First-principles data

N2 on Ir(211) by detailed balance with unit sticking on optB88-vdW//rev-vdW-DF2 (remark: the same calculation in rev-vdW-DF2 missed its lab check on binding energies) -> common logarithm of the desorption rate coefficient k_des in s⁻¹ at 200 °C 5.7, common logarithm of the desorption rate coefficient k_des in s⁻¹ at 300 °C 7.3, common logarithm of the desorption rate coefficient k_des in s⁻¹ at 400 °C 8.4
gas-phase ion-pair formation e⁻ + WCp(CO)(NO) → WCp(NO)⁻ + CO⁺ + e⁻ by ωB97M-V//ωB97X-D3(BJ) (remark: not checked against measurements; a ground state's spin is unsure) -> thermochemical threshold at 0 K 15.08 eV
gas-phase reaction Ru(C2H5)Cp(CO) + Si(OH)(NH2)3 → RuH(OSi(NH2)3)(C2H5)Cp(CO), second reactant: a molecular model of a silanol on nitride; surface modeled: silicon nitride by ωB97X-D3(BJ) (remark: a species has a lower, rearranged form) -> distance in the product between the formerly bonded H and O atoms 2.26 Å, H–O Mayer bond order in the product (broken bond) 0.00, d(Ru–H) of the new bond in the product 1.57 Å, Mayer bond index for the Ru-H bond formed in the product 0.75, d(Ru–O) of the new bond in the product 2.04 Å, Mayer bond index for the Ru-O bond formed in the product 0.62
adsorbate-free Co(0001) surface, ordered monolayer of the thiol C11H24OS (R-SH → RS* + ½ H2, R = 11-hydroxyundecyl) by optB88-vdW on rev-vdW-DF2 geometries (remark: this kind of calculation missed its lab check) -> surface density that minimises the energy per adsorbed molecule (3.81, 4.76 and 5.44 compared) 5.44 molecules/nm²
InGaZnO4 (amorphous, low density, 5.24 g/cm³), O atom (bonded to 2 Ga and 1 Zn; 3.75 Å from the defect) at interstitial H (charge -1; as H on metal; nearest metals In at 1.7 Å, Ga at 3.1 Å, Ga at 3.5 Å, Zn at 3.7 Å and Ga at 3.7 Å) by HSE06 on r2SCAN geometries (remark: such values missed their lab check; a learned potential made the glass; usually not the lowest form at this charge; the sign means little, as η is near 1) -> ¹⁷O quadrupolar coupling constant C_Q 5.25 MHz
CH3C(O)C(CH)CH2 adsorbed on Ru(10-11) by RPBE//rev-vdW-DF2 (remark: the same calculation in rev-vdW-DF2 missed its lab check) -> formation energy referenced to gas-phase CH4, H2O and H2 5.74 eV
near-interface Ge DB (three Ge back bonds) with extra H in Al2O3/Ge(001), interface 2 (lower Ge(001) face in contact with Al2O3), 0.5 Å into the Ge by HSE (remark: one site in one model; a lower structure may be missing; not checked against measurements) -> binding energy E_b (> 0 if bound) with respect to the H interstitial 6.8 Å deep in Ge, for E_F at the Ge VBM 1.95 eV, energy released on capture of an interstitial H atom from 6.8 Å inside the Ge with the Fermi level midway between the VBM and CBM of Ge 2.02 eV, E_bind w.r.t. interstitial H lying 6.8 Å into the Ge (ε_F = E_CBM of Ge, positive if exothermic) 1.39 eV
indium gallium oxide (amorphous, 1 In per 5 Ga), O atom (bonded to 3 Ga; 3.64 Å from the defect) at interstitial H (charge +1; as a hydroxyl; nearest metals Ga at 2.4 Å, Ga at 2.5 Å, In at 2.7 Å, Ga at 2.8 Å and Ga at 3.0 Å) by HSE06 on r2SCAN geometries (remark: such values missed their lab check; a learned potential made the glass) -> ¹⁷O quadrupolar coupling constant C_Q 4.02 MHz
m-HfO2, substitutional S on the O site (S_O), charge 0, on the O site with 3 Hf at 2.04 to 2.14 Å, atom: O with 4 Hf at 2.08 to 2.26 Å, 4.3 Å from the defect by r2SCAN ΔSCF (remark: such values missed their lab check) -> O 1s XPS chemical shift vs. the equivalent site in the defect-free crystal 0.29 eV, O 1s binding energy minus its site-averaged value in the defect-free lattice 0.54 eV, O 1s initial-state CLS vs. the equivalent site in defect-free bulk 0.26 eV, screening contribution to the O 1s binding-energy shift with respect to the corresponding site in the pristine crystal 0.03 eV
Y-doped wurtzite AlN with Y on 41.7% of cation sites, unstressed, one Al28Y20N48 SQS, uniform polarity inversion across the flat-layer hexagonal state by HSE06 on r2SCAN+rVV10 geometries (remark: not checked against measurements) -> switching barrier E_b 151.0 meV per formula unit
amorphous silicon oxycarbide with 9% C and no H (modelled as Si42C10O64), reaction Si-O + H2O → Si-OH + H-O of one molecule with one Si-O bond, at one 1.63 Å bond picked as typical, with the attacked Si bonded to 4 O, and the leaving O to 2 Si at an angle of 134° to the bond by rev-vdW-DF2 on r2SCAN+rVV10 geometries (remark: not checked against measurements; the glass is a bond-switching model) -> ΔE(free molecule + empty glass → pre-reaction complex) -0.03 eV
α-cristobalite SiO2(101) with a single-silanol density of 4.9 nm⁻², band of the Si-O stretch of O bonded to Ru and Si (one mode per cell) at the reacting site after the step O-H* + Ru(EtCp)(dmpd) → O-Ru(EtCp)* + Hdmpd (dmpd = 2,4-dimethylpentadienyl), 1.6 nm² supercell by GGA-PBEsol (remark: not checked against measurements; the product may have lower forms) -> per-cell infrared absorption intensity for light polarized normal to the surface 170 km/mol
reaction Mo(PhEt)2* + O* → Mo(PhEt)* + cyclo[C(CH2CH3)(O)CHCHCHCHCH]* on Mo(110), PhEt: ethylbenzene by harmonic transition-state theory on RPBE//rev-vdW-DF2 (remark: the path may rise further; only an estimate, as no saddle converged) -> log10 k_fwd (s⁻¹ per site, unit coverages) at 200 °C -2.2, log10 k_fwd (s⁻¹ per site, unit coverages) at 300 °C 0.3, log10 k_fwd (s⁻¹ per site, unit coverages) at 400 °C 2.1, lg(k_rev/s⁻¹) at 300 °C, site-normalised, unit coverages -5.6
free-standing HfO2 slab (parent phase: polar orthorhombic Pca21, orientation: (100), cation layers: 6), polar axis c, 1×2 cell, bare, doped with 1 Al for Hf and 1 interstitial H per 51 Å² cell, dopants in the outermost cation layer by r2SCAN+rVV10 (remark: not checked against measurements; the doped film is only metastable) -> solution energy E_sol of Al from corundum and H2O, with release of monoclinic HfO2 -1.193 eV per Al, E_vac offset change vs. undoped film (dopant-side face − far face) -0.14 eV
initially clean β-Si3N4(10-10) with 6.0 Cl/nm² adsorbed, surface unit cell of 1.32 nm² by r2SCAN+rVV10 (remark: a rebuilt layer, which a real surface needn't reach) -> initial mean Bader charge of surface N later bonded to 1 added Cl -2.28 e, Q_Bader (mean, after modification) of surface N bonded to 1 added Cl -1.69 e, mean N–Si back-bond length before modification, for back bonds that stay intact, surface N bonded to 1 of the added Cl 1.614 Å, mean N–Si back-bond length after modification, intact back bonds of surface N bonded to 1 added Cl 1.735 Å
amorphous HfSiO4, reaction Hf-O + HCl → Hf-Cl + H-O of one molecule with one Hf-O bond, at one 2.16 Å bond picked as typical, with the attacked Hf bonded to 7 O, and the leaving O to 1 Si and 2 Hf at angles of 91° and 137° to the bond by rev-vdW-DF2 on r2SCAN+rVV10 geometries (remark: the same calculation in r2SCAN+rVV10 missed its lab check on reaction energies; a learned potential made the glass; the search is unsure in glasses with a metal; the attacked bond doesn't fully break) -> overall reaction energy from the free gas molecule and guest-free glass to the product (negative if downhill) 0.54 eV
amorphous In-Ga-Zn-O (In:Ga:Zn = 2:1:2), O atom (neighbours Zn at 1.97 Å (which has 4 O), Ga at 2.02 Å (5 O), In at 2.13 Å (5 O), In at 2.17 Å (4 O); 3.69 Å from the defect) at an O vacancy (charge +1; the missing O was bonded to 2 In and 2 Zn; nearest metals In at 2.3 Å, In at 2.3 Å, Zn at 2.7 Å, Zn at 3.1 Å and In at 3.7 Å) by r²SCAN (remark: a learned potential made the glass; it may ionize in a larger cell; this form is never the stable one in HSE06) -> s contribution to the local spin moment in the PAW sphere 0.005 electrons, p-orbital spin population in the atom's PAW sphere 0.026 electrons
amorphous In-Ga-Zn oxide (In:Ga:Zn = 2:2:1), Ga atom (bonded to 4 O at 1.83 to 1.93 Å), defect-free, quenched sample 8 by HSE06 on r2SCAN geometries (remark: such values missed their lab check; a learned potential made the glass) -> ⁷¹Ga quadrupole coupling C_Q (eQV_zz/h) 12.6 MHz
amorphous In-Ga-Zn oxide (In:Ga:Zn = 1:1:2), O atom (bonded to 1 In and 3 Zn; 3.17 Å from the defect) at interstitial H (charge -1; as a hydroxyl; nearest metals Zn at 2.4 Å, Zn at 2.5 Å, Zn at 2.6 Å, In at 2.8 Å and Zn at 3.1 Å) by HSE06 on r2SCAN geometries (remark: such values missed their lab check; a learned potential made the glass; it may ionize in a larger cell; metals trap two of the electrons, and in HSE06 such forms are almost never as stable as charge +1) -> ¹⁷O quadrupolar coupling constant C_Q -2.47 MHz
Ce-substituted Pca2₁ ZrO2, 6.25% of cation sites, (001) film, -1% biaxial strain, Zr30Ce2O64 SQS cell, homogeneous polarization switching with polar and spacer layers interchanged by r2SCAN+rVV10 -> anion switching displacement relative to the cations (mean) 0.572 Å, Z* of an anion averaged over its travel -2.00 e
Mo(NH)F5* dissociation to MoF5* + NH* on β-Mo2N(001) (Mo/N termination) by RPBE//rev-vdW-DF2 -> transition-state energy relative to the adsorbed reactant 0.71 eV
LaRh3 [R-3m], r2SCAN structure by r2SCAN + SOC + Boltzmann transport with a constant relaxation time (remark: the same calculation in r2SCAN missed its lab check on Hall coefficients for a constant mean free path) -> normal Hall coefficient at 295 K (low field along a, negative for n-type conduction) 1.56 ×10⁻¹⁰ m³/C, ordinary Hall coefficient R_0 in the low-field limit (T = 295 K, H ∥ c, negative for electrons) 2.35 ×10⁻¹⁰ m³/C, orientationally averaged weak-field ordinary Hall coefficient at 295 K 1.82 ×10⁻¹⁰ m³/C
reaction SiOC(CH3)(CHC(CH3)(O))* → acac* + Si* on Si-terminated CoSi2(111), acac: acetylacetonate by harmonic transition-state theory on RPBE//rev-vdW-DF2 -> log₁₀ of the forward rate constant k_f (s⁻¹) at 200 °C 3.6, log₁₀ of the forward rate constant k_f (s⁻¹) at 300 °C 5.3, log₁₀ of the forward rate constant k_f (s⁻¹) at 400 °C 6.6, lg(k_rev/s⁻¹) at 300 °C, site-normalised, unit coverages 7.8
surface-hydroxylated anatase TiO2(001) (4.7 OH_t/nm²), surface Ti atom (bonded to 5 O, and to S of the adsorbate; 1.6 Å below the adsorbate-free surface's top heavy atom) beside intact adsorbed EtSH, areal coverage of 0.78 per square nanometer by r2SCAN on r2SCAN+rVV10 geometries (remark: the real surface's full reconstruction is left out) -> initial-state Bader charge of Ti (no core hole) 2.29 e, QTAIM charge of Ti in the presence of the core hole, including the hole's charge 2.07 e
sublimation Ga2(C2H7N2)2(Me)4(s) → Ga2(C2H7N2)2(Me)4(g) (C2H7N2 has SMILES CN(C)[NH-]), molecular crystal, space group P-1, Z = 1 in the primitive cell by r2SCAN+rVV10//rev-vdW-DF2 (remark: the same calculation in rev-vdW-DF2 missed its lab check on differences between like compounds) -> static sublimation energy without vibrational contributions 106.8 kJ/mol, ΔH_sub(298 K) 101.3 kJ/mol
decomposition of surface-bound CH3NC to CH2NC* and H* on Ru/Si-terminated CsCl-type RuSi (110) by rev-vdW-DF2 -> transition-state C–H bond length for the bond being broken 1.69 Å, magnitude of the imaginary frequency at the transition state in the rigid-slab approximation 764 cm⁻¹, net Bader charge of the adsorbate at the transition state -1.11 e, zero-point energy correction to the forward activation energy -0.17 eV
dissociation of gaseous W(CO)4 into W(CO)3 and CO by r2SCAN-D4//ωB97X-D3(BJ) (remark: not checked against measurements) -> bond strength (BDE, 0 K) 2.12 eV
tetragonal (P42/nmc) Hf0.5Zr0.5O2 with Gd on 12.5% of the cation sites and Nb on 12.5% of the cation sites, stress-free, one quasi-random Hf12Zr12Gd4Nb4O64 cell by HSE (remark: not checked against measurements; the tetragonal cell is distorted, and is tetragonal only on average) -> mean electronic dielectric constant 4.62
a Ge dangling bond (backed by two Si and one Ge) near the interface of SiO2 on relaxed Si0.25Ge0.75(001), 1.4 Å into the Si0.25Ge0.75 from interface 1 by TASK (remark: one site in one model; shallow levels aren't counted) -> equilibrium trap charge state with the Fermi level at E_v of Si0.25Ge0.75 0.00 e, favored charge state under n-type-limit conditions, E_F = E_C of Si0.25Ge0.75 -1 e
wurtzite Al0.67Sc0.33N with Lu on 4.17% of the cation sites, stress-free, one quasi-random Al30Sc16Lu2N48 cell, uniform polarization reversal through the layered hexagonal structure by r2SCAN+rVV10 -> volume per cation at the transition state 22.42 Å³, c/a ratio at the saddle point 1.282, calculated E_gap (at the transition state) 1.83 eV
Pd2In3 [#164], r2SCAN-relaxed structure by r2SCAN + SOC + Boltzmann transport with a constant relaxation time (remark: the same calculation in r2SCAN missed its lab check on Hall coefficients for a constant mean free path) -> normal Hall coefficient at 295 K (low field along a, negative for n-type conduction) 2.50 ×10⁻¹⁰ m³/C, ordinary Hall coefficient R_0 in the low-field limit (T = 295 K, H ∥ c, negative for electrons) 3.69 ×10⁻¹⁰ m³/C, orientationally averaged weak-field ordinary Hall coefficient at 295 K 2.90 ×10⁻¹⁰ m³/C
2L HfSe2 with antiparallel AbC-AcB stacking order, vertical pressure P_z = 8 GPa, site labels in bottom-up order, uppercase anions by rev-vdW-DF2 (remark: not checked against measurements) -> valence band edge referenced to the upper vacuum level -5.602 eV, energy of the conduction band bottom with the top-side vacuum level set to zero -5.157 eV